[DFT-LDA] GeIScSe2 (No. 119), -2.4% biaxial strain in the (001) plane, other dimensions held: ΔE vs. the undeformed cell = 10.42 meV/atom, mean in-plane stress (negative in compression) = -2.547 GPa
[PET-MAD-S 1.6 (machine-learned potential)] Al2AsN (P4/mmm), -4.5% uniaxial strain along [100], other dimensions held: ΔE vs. the undeformed cell = 25.20 meV/atom, axial stress under uniaxial loading (tensile positive) = -13.48 GPa
[MACE-MPA-0 (machine-learned potential)] B1 iron(II) oxide, +1.6% biaxial strain in the (111) plane: ΔE vs. the undeformed cell = 4.709 meV/atom, mean in-plane stress (negative in compression) = 4.370 GPa
[PET-OMat-S (machine-learned potential)] FeLa2MnO6 (No. 148), +1% uniaxial strain along [0001] (remark: not the ground state): ΔE vs. the undeformed cell = 0.747 meV/atom, axial stress under uniaxial loading (tensile positive) = 1.925 GPa
[GGA-PBEsol] AgI2In (No. 140), +2% biaxial strain in the (110) plane: ΔE vs. the undeformed cell = 2.985 meV/atom, mean in-plane stress (negative in compression) = 0.748 GPa
[rigid-ion Morse (force field)] GeSi3O8 (Immm), +2.25% biaxial strain in the (001) plane, other dimensions held: ΔE vs. the undeformed cell = 19.82 meV/atom, mean in-plane stress (negative in compression) = 15.54 GPa
[r²SCAN] Sr2HfTiO6 (Amm2), +0.75% biaxial strain in the (001) plane: ΔE vs. the undeformed cell = 1.418 meV/atom, mean in-plane stress (negative in compression) = 2.532 GPa
[GGA-PBEsol] CdZnO2 (P3m1), +2% biaxial strain in the (0001) plane, other dimensions held: ΔE vs. the undeformed cell = 7.448 meV/atom, mean in-plane stress (negative in compression) = 4.365 GPa
[SevenNet-l3i5 (machine-learned potential)] Ti3Co2NiSi3 (Amm2), +2.25% biaxial strain in the (001) plane, other dimensions held: ΔE vs. the undeformed cell = 15.89 meV/atom, mean in-plane stress (negative in compression) = 8.273 GPa
[GGA-PBE] beta′-NbRu, +2.4% uniaxial strain along [110] (remark: doubtful): ΔE vs. the undeformed cell = 3.771 meV/atom
[PET-OMAD-S (machine-learned potential)] ordered Sn0.5Ge0.5Se (No. 166), +1.5% uniaxial strain along [1-100]: ΔE vs. the undeformed cell = 0.884 meV/atom, axial stress under uniaxial loading (tensile positive) = 0.778 GPa
[PET-OMat-S (machine-learned potential)] BFeNi (No. 46), +2.4% biaxial strain in the (001) plane: ΔE vs. the undeformed cell = 10.24 meV/atom, mean in-plane stress (negative in compression) = 7.653 GPa